Ti2ZrN3 in P-3m1, No. 164, (10-10) slab, 8.0 Å thick layer by GGA-PBEsol -> surface energy σ 2.93 J/m^2
VTa2N3 in P-62m, No. 189, (10-11) slab, 4.8 Å thick layer by GGA-PBEsol -> surface energy σ 2.57 J/m^2
corundum-type In2O3 in R-3c, No. 167, (0001) slab, 7.3 Å thick layer by GGA-PBEsol -> surface energy σ 1.13 J/m^2
InAlSb2 in R3m, (11-20) surface, 9.0 Å film by MS2 (remark: doubtful: it includes the strain energy of another functional's geometry) -> surface energy σ 0.54 J/m^2
ordered Zr0.5Ti0.5N in R-3m, No. 166, (11-20) slab, 4.7 Å thick layer by r²SCAN -> surface energy σ 2.91 J/m^2
ordered InSe0.5S0.5 in Pmn2_1, No. 31, (100) slab, 8.2 Å thick layer by GGA-PBE -> surface energy σ 0.40 J/m^2
ordered Sn0.5Si0.5O2 in I4_1/amd, No. 141, (110) slab, 4.6 Å thick layer by MACE-MPA-0 (machine-learned potential) -> surface energy σ 0.92 J/m^2
wolframite-type ScTaO4 in P2/c, (001) surface, 10.3 Å film by GGA-PBEsol (remark: doubtful: it includes the strain energy of another functional's geometry) -> surface energy σ 1.42 J/m^2
VTiO4 in Cmmm, No. 65, (010) slab, 9.9 Å thick layer by GGA-PBEsol (remark: doubtful: it includes the strain energy of another functional's geometry) -> surface energy σ 0.63 J/m^2
tapiolite Ta2FeO6, (100) slab, 4.8 Å thick layer by GGA-PBEsol -> surface energy σ 1.12 J/m^2
AlNaGe in P4/nmm, No. 129, (100) slab, 6.3 Å thick layer by SCAN (remark: doubtful: it includes the strain energy of another functional's geometry) -> surface energy σ 0.71 J/m^2
CuNiCo in Imm2, No. 44, (100) slab, 4.9 Å thick layer by PET-OMat-S (machine-learned potential) -> surface energy σ 2.18 J/m^2
ordered Ta0.5Nb0.5C in P4/mmm, No. 123, (110) slab, 6.7 Å thick layer by r2SCAN+rVV10 (remark: doubtful: it includes the strain energy of another functional's geometry) -> surface energy σ 1.83 J/m^2
WGeSn in C2/m, (100) surface, 4.3 Å film by GGA-PBEsol -> surface energy σ 1.32 J/m^2
NiCoSi2 in P4/mmm, No. 123, (110) slab, 5.9 Å thick layer by GGA-PBEsol -> surface energy σ 1.03 J/m^2
ordered Zr0.5Ti0.5O2 in I-4m2, No. 119, (100) slab, 3.9 Å thick layer by GGA-PBE (remark: doubtful: it includes the strain energy of another functional's geometry) -> surface energy σ 0.54 J/m^2
MgSiO3 in C2/m, No. 12, (100) slab, 12.6 Å thick layer by SevenNet-0 (machine-learned potential) -> surface energy σ 0.14 J/m^2
AlMoB MAB phase in Cmcm, No. 63, (001) slab, 10.8 Å thick layer by GGA-PBE (remark: doubtful: it includes the strain energy of another functional's geometry) -> surface energy σ 2.75 J/m^2
MoTa6 in C2/m, No. 12, (001) slab, 14.5 Å thick layer by GGA-PBE (remark: doubtful: it includes the strain energy of another functional's geometry) -> surface energy σ 2.84 J/m^2
Hf4CN2 in I4/mmm, (100) surface, 11.2 Å film by LDA -> surface energy σ 1.99 J/m^2
MgO2 in R-3m, (11-20) surface, 6.3 Å film by r²SCAN (remark: doubtful: it includes the strain energy of another functional's geometry) -> surface energy σ 1.60 J/m^2
Cu3Ni in Pm-3m, (111) surface, 6.1 Å film by r²SCAN (remark: doubtful: it includes the strain energy of another functional's geometry) -> surface energy σ 1.72 J/m^2
monoclinic GaAlO3 in C2/m, (110) surface, 5.8 Å film by PET-OMAD-S (machine-learned potential) -> surface energy σ 1.22 J/m^2
zinc-blende GaSb in F-43m, No. 216, (110) slab, 17.6 Å thick layer by TPSS (remark: doubtful: it includes the strain energy of another functional's geometry) -> surface energy σ 0.45 J/m^2
alpha-cristobalite SiO2 in P4_12_12, No. 92, (001) slab, 7.0 Å thick layer by LDA -> surface energy σ 2.34 J/m^2 [experiment: SiO2 (phase not stated): mean surface energy 0.287 J/m²]
FeLiAs in P4/nmm, No. 129, (100) slab, 3.7 Å thick layer by LDA (remark: doubtful: it includes the strain energy of another functional's geometry) -> surface energy σ 1.59 J/m^2
NbTi2Zr2N5 in C2/m, No. 12, (100) slab, 4.5 Å thick layer by r²SCAN (remark: doubtful: it includes the strain energy of another functional's geometry) -> surface energy σ 2.69 J/m^2
Bi2Na2S3Te in Cm, No. 8, (010) slab, 6.3 Å thick layer by PET-MAD-S 1.6 (machine-learned potential) -> surface energy σ 0.57 J/m^2
D019 SnTi3 in P6_3/mmc, No. 194, (0001) slab, 9.4 Å thick layer by PW91 (remark: doubtful: it includes the strain energy of another functional's geometry) -> surface energy σ 1.49 J/m^2
In2GaAl2As5 in R3m, (11-20) surface, 8.4 Å film by LDA (remark: doubtful: it includes the strain energy of another functional's geometry) -> surface energy σ 0.71 J/m^2
lautite (CuAsS) in Pnma, No. 62, (010) slab, 5.6 Å thick layer by GGA-PBE (remark: doubtful: it includes the strain energy of another functional's geometry) -> surface energy σ 0.49 J/m^2
TiSe in Pnma, (100) surface, 9.6 Å film by GGA-PBEsol -> surface energy σ 1.41 J/m^2